Computed values

We ran G0W0@ωB97X-D3(BJ)//ωB97X-D3(BJ) on gaseous GaF(OH)2 (name: fluorodihydroxogallium) (remark: not checked against measurements) and found that its ionization energy of occupied level 2, counted from the highest, degenerate levels grouped is 12.9 eV, its ionization energy of occupied level 3, counted from the highest, degenerate levels grouped is 13.1 eV, its ionization energy of occupied level 4, counted from the highest, degenerate levels grouped is 13.2 eV, its ionization energy of occupied level 5, counted from the highest, degenerate levels grouped is 14.8 eV, its ionization energy of occupied level 6, counted from the highest, degenerate levels grouped is 16.2 eV and its ionization energy of occupied level 7, counted from the highest, degenerate levels grouped is 16.6 eV.